Calculated properties

r2SCAN run on NiSi (Pnma), P trapped at a vacancy of Ni, P next to 5 Ni and 3 Si, one Si atom moved from its own site to a site of Ni finished: P LVM energy (lowest of 3 modes, fixed host) = 33 meV, intermediate ħω of the three localized P modes in a rigid host lattice = 39 meV, highest vibrational mode energy ħω of P (host atoms fixed) = 47 meV